Simulation summary

| Compound | Symmetry | Method | Remark | Bulk modulus [GPa] |
|---|---|---|---|---|
| monoclinic Ta₂NbTe₄ | Pm, monoclinic | PET-OMat-S (machine-learned potential) | - | 59 |
| Cd4MgHgZn2Te8 | Imm2 | PET-OMAD-S+D3(BJ) (machine-learned potential) | - | 45 |
| orthorhombic Cr₂Co₂Ni₃Pt | Fmmm, orthorhombic | PBEsol | doubtful | 226 |
| monoclinic ordered CdGeAs₀.₇₅P₁.₂₅ | Cm, monoclinic | PET-OMAD-S (machine-learned potential) | - | 60 |
| tetragonal ordered Ta₂.₅Nb₀.₅Si₂ | P4/m, tetragonal | PET-OMAD-S (machine-learned potential) | - | 198 |
| orthorhombic ordered RbKCdSn₀.₅Si₀.₅ | Amm2, orthorhombic | PBEsol | - | 16 |
| CsHBr2 | I4/mcm | HSE06 | - | 9 |
| orthorhombic Co₃PdNi | Cmcm, orthorhombic | PBEsol | - | 223 |
| tetragonal La₂PoTe | P4/mmm, tetragonal | HSE06 | - | 56 |
| hexagonal ordered CaMg₁.₅Zn₀.₅ | P6₃/mmc, hexagonal | PBEsol | - | 35 |
| orthorhombic Ti₂ZrNi₄Si₄ | Immm, orthorhombic | r²SCAN | - | 186 |
| monoclinic Ag₂BiO₃ | Pc, monoclinic | PBEsol | - | 109 |